Simulation summary

Task: estimate the r²SCAN result for a substitutional Ge impurity at the Sn site (6-fold site) in orthorhombic SrSn2Te3 in Pmc2_1 (1 out of 8).
Answer: length of lattice vector a 4.339 Å, cell parameter along the b axis 11.80 Å, lattice constant c 7.980 Å, avg. dopant–NN distance (6 neighbors) 3.194 Å and volume change per atom -1.015 %

Q: What does GGA-PBEsol give for the (010) facet of orthorhombic ordered In0.5Sc0.5N in Pmc2_1 (18.3-Å-thick slab)?
A: The ionisation energy is 5.3 eV.

Task: estimate the HSEsol result for the (010) facet of triclinic V2Se3 in P-1 (13.2-Å-thick slab) (remark: not the ground state).
Answer: theoretical VBM–CBM gap 0.4 eV

Task: estimate the r²SCAN result for tetragonal BaMg2AuAg in I4mm.
Answer: length of lattice vector a 4.497 Å, lattice constant c 12.78 Å, density ρ 6.304 g/cc, average nearest-neighbor distance ⟨dNN⟩ 2.943 Å and separation of the closest pair of atoms 2.782 Å